DFT results

compound & space group & functional & enthalpy of mixing ΔH_mix from the Pm end members SnGe3Se2S2 and SnPb3Se2S2 [meV/atom] \\
\hline
SnPbGe2Se2S2 & P1 & DFT-PBEsol & 4.975 \\